DFT results

Cu2HgGeSTe3 [Cm] | vdW-DF3-opt1 (remark: doubtful: it includes the strain energy of another functional's geometry) | E_f -0.11 eV atom⁻¹
CuGa2AlO5 [P3m1, trigonal] | RPA@r²SCAN | E_f -1.93 eV atom⁻¹
RbTl2TaSe4 [I-42m, tetragonal] | r²SCAN | E_f -0.93 eV atom⁻¹
Zr2AuNiCu2In2 [P-4m2, tetragonal] | SevenNet-l3i5 (machine-learned potential) | E_f -0.36 eV atom⁻¹
HfMnGaC [P-6m2, hexagonal] | MACE-MPA-0 (machine-learned potential) | E_f -0.38 eV atom⁻¹
Sr2PdH4 [I4/mmm, tetragonal] | SevenNet-l3i5+D3(BJ) (machine-learned potential) | E_f -0.56 eV atom⁻¹
MnFe5PtPd [Amm2, orthorhombic] | WC (remark: doubtful: it includes the strain energy of another functional's geometry) | E_f 0.07 eV atom⁻¹
AgIn [Pm-3m, cubic] | GGA-PBEsol | E_f 0.03 eV atom⁻¹